DFT results

Calculations on monolayer In2Se3-tet stacked on monolayer MoSe2 with r2SCAN+rVV10 with HSE06 band edges yield a CBO (top layer − the bottom layer) of -0.164 eV.

With HSE06, we obtain for F-43m BN(110) on Fd-3m C(110) (remark: this method missed its lab check) a CBO (film − the substrate) of -1.15 eV.

Calculations on a film of Ga0.8La0.2O0.91N0.39 on GaN with r2SCAN with hybrid band edges (remark: a learned potential made the glass; this method failed a lab check: barrier for electrons) yield a conduction band offset (insulator relative to the semiconductor) of 0.682 eV.

With r2SCAN+rVV10 with HSE06 band edges, we obtain for Rh(111) in contact with Sr-ended orthorhombic perovskite-type SrHfO3(010) a Schottky barrier Φ_n of 2.77 eV.

Calculations on Td-MoTe2/1L h-BN with r2SCAN+rVV10 with HSE06 band edges yield a Schottky barrier Φ_n of 3.505 eV and a Schottky barrier Φ_p of 2.116 eV.

With HSE06, we obtain for N impurity on the O site at the Pt(110)/β-Ga2O3(100) interface (1.89 x 10^14 cm^-2) (remark: a nearly equal site gives another shift; a coarse k-mesh; an idealized interface; the same calculation in r2SCAN failed its lab check on Si and Ge) a change in electron barrier height upon doping of 0.38 eV.

With r2SCAN+rVV10 with HSE06 band edges, we obtain for P-1 In4Sn3O12(001) on C2/c Y2SiO5(11-1) a VBO (film − the substrate) of -0.15 eV and a CBO (film − the substrate) of -3.93 eV.

Calculations on Gd3Si5 on a GaAs(001) substrate with r2SCAN with HSE06 band edges (remark: this method failed a lab check: a barrier's change between two contacts on one III–V crystal; this method failed a lab check: a barrier's change between two nitrides or other such compounds on Si or Ge; 4f levels left out) yield a Schottky barrier Φ_n of 0.17 eV and a Schottky barrier Φ_p of 1.06 eV.